Computed values

Task: estimate the r²SCAN+rVV10 with HSE06 band edges result for P63/mmc Mg(10-10) on Fm-3m MgO(100) (remark: this method failed a lab check: a barrier's change between two metals on one substrate).
Answer: n-type Schottky barrier 2.45 eV and p-type Schottky barrier 4.24 eV

Q: What does r²SCAN+rVV10 with HSE06 band edges give for P63/mmc C(0001) on a R-3c Al2O3(0001) substrate (remark: this method failed a lab check: a barrier's change between two metals on one substrate)?
A: The n-type Schottky barrier is 5.44 eV and the p-type Schottky barrier is 2.76 eV.
As measured, C on Al2O3 has a Schottky barrier for electrons of 3.3 eV (graphene contact). As measured, the interface of C with Al2O3 has a valence band offset of 2.9 eV (in size, film, 120 C ALD Al2O3 on hydrogen-terminated diamond, XPS).

Task: estimate the r²SCAN with HSE06 band edges result for ZrSi on Si(111).
Answer: n-type Schottky barrier 0.264 eV and p-type Schottky barrier 0.855 eV

Task: estimate the r²SCAN with HSE06 band edges result for Ba on top of BP(001) (remark: this method failed a lab check: a barrier's change between two contacts on one III–V crystal; this method failed a lab check: a barrier's change between two nitrides or other such compounds on Si or Ge).
Answer: n-type Schottky barrier 1.16 eV and p-type Schottky barrier 0.788 eV

Task: estimate the r²SCAN+rVV10 with HSE06 band edges result for I4/mmm In(110) on a P43212 ZnP2(001) substrate (remark: this method failed a lab check: a barrier's change between two metals on one substrate).
Answer: n-type Schottky barrier 0.847 eV and p-type Schottky barrier 1.28 eV

Q: What does r²SCAN+rVV10 with HSE06 band edges give for Pnma SrRuO3(010) on a Pnma SrZrO3(010) substrate (remark: this method failed a lab check: a barrier's change between two metals on one substrate)?
A: The n-type Schottky barrier is 2.46 eV and the p-type Schottky barrier is 2.84 eV.

Task: estimate the r²SCAN+rVV10 with HSE06 band edges result for the VS2–single-layer SnSe interface (remark: this method failed a lab check: a barrier's change between two contacts, against spectra).
Answer: n-type Schottky barrier 1.52 eV and p-type Schottky barrier 0.0289 eV

Q: What does r²SCAN+rVV10 with HSE06 band edges give for P63/mmc V2AlC(0001) on a Fm-3m MgO(100) substrate (remark: this method failed a lab check: a barrier's change between two metals on one substrate)?
A: The n-type Schottky barrier is 2.62 eV and the p-type Schottky barrier is 4.08 eV.